crystal & space group & system & method & remark & mean electron mass [electron masses] \\
\hline
Ge3Cl8 & P2_1/c, no. 14 & +1.6% uniaxial deformation along [010], cell otherwise fixed & LDA & doubtful & 1.46 \\
WMoSe4 & - & sheet, -1.6% biaxial strain in its plane & PBE & doubtful & 0.67 \\
Mg4TiSnO8 & P2/m, no. 10 & - & r2SCAN & doubtful & 2.33 \\
ordered ZnCl1.5Br0.5 & P3m1, no. 156 & - & GLLB-SC & - & 0.40 \\
sinoite (disilicon dinitride oxide) & - & - & r2SCAN & - & 0.46 \\
CsKH6SnO6 & R3, no. 146 & (0001)-plane biaxial strain: +1% & PBE & - & 0.44 \\
InAlN2 & P3m1 & +1.5% uniaxial strain along [0001] & r2SCAN & - & 0.16 \\
ordered MgGe0.5Si0.5O3 & R3, no. 146 & (0001) biaxial strain, ε_∥ = +1%, ε_⊥ = 0 & r2SCAN & - & 0.41 \\